| Compound | Space group | Functional | Remark | Result |
|---|---|---|---|---|
| TaMnRu2 | Fm-3m | DFT (r2SCAN) | - | largest atomic magnetic moment 3.83 Bohr magnetons; volume magnetization μ0M 0.00 T; absolute spin polarisation at the Fermi level 0.00 %; magnetic energy difference ΔE = E_other − EFM (lowest-energy other order) -6 meV per magnetic atom |
| CuSc2O6Te | Pca2_1, No. 29 | r2SCAN+rVV10 | - | largest atomic magnetic moment 0.63 Bohr magnetons; volume magnetization μ0M 0.00 T; magnetic energy difference ΔE = E_other − EFM (lowest-energy other order) -6 meV per magnetic atom |
| Ca5CAs2 | P21/c | r2SCAN+rVV10 | - | largest atomic magnetic moment 0.11 Bohr magnetons |
| Y2Sr3Sb4 | P-3m1, No. 164 | DFT (r2SCAN) | - | largest atomic magnetic moment 0.03 Bohr magnetons; volume magnetization μ0M 0.02 T; absolute spin polarisation at the Fermi level 34 % |
| CuFeC | P-1, No. 2 | DFT (r2SCAN) | - | largest atomic magnetic moment 2.82 Bohr magnetons; absolute spin polarisation at the Fermi level 48 % |
| VAgLiO4 | Imma, No. 74 | DFT (r2SCAN) | the magnetic order is undecided | largest atomic magnetic moment 0.46 Bohr magnetons; volume magnetization μ0M 0.14 T; magnetic energy difference ΔE = E_other − EFM (lowest-energy other order) 1 meV per magnetic atom |
| RuGd2O5 | C2/m, No. 12 | r2SCAN+rVV10 | the magnetic order is undecided | largest atomic magnetic moment 6.86 Bohr magnetons; volume magnetization μ0M 0.00 T; magnetic energy difference ΔE = E_other − EFM (lowest-energy other order) -6 meV per magnetic atom |
| MnFe3O10P2 | P2_1/c, No. 14 | r2SCAN+U | - | largest atomic magnetic moment 4.19 Bohr magnetons; volume magnetization μ0M 0.00 T; magnetic energy difference ΔE = E_other − EFM (lowest-energy other order) -96 meV per magnetic atom |
| Cu5O4F | P1, No. 1 | r2SCAN+rVV10 | - | largest atomic magnetic moment 0.63 Bohr magnetons; volume magnetization μ0M 0.00 T; magnetic energy difference ΔE = E_other − EFM (lowest-energy other order) -48 meV per magnetic atom |
| CrPtZnO3 | R3m, No. 160 | r2SCAN+U | the magnetic order is undecided | largest atomic magnetic moment 2.47 Bohr magnetons; volume magnetization μ0M 0.25 T; absolute spin polarisation at the Fermi level 2 %; magnetic energy difference ΔE = E_other − EFM (lowest-energy other order) -1 meV per magnetic atom |
| GaCrVN | Pmma, No. 51 | DFT (r2SCAN) | - | largest atomic magnetic moment 2.34 Bohr magnetons; volume magnetization μ0M 0.00 T; absolute spin polarisation at the Fermi level 0.00 % |
| CrAlZn3N4 | P3m1, No. 156 | DFT (r2SCAN) | the magnetic order is undecided | largest atomic magnetic moment 2.58 Bohr magnetons; volume magnetization μ0M 0.36 T; magnetic energy difference ΔE = E_other − EFM (lowest-energy other order) 0.0 meV per magnetic atom |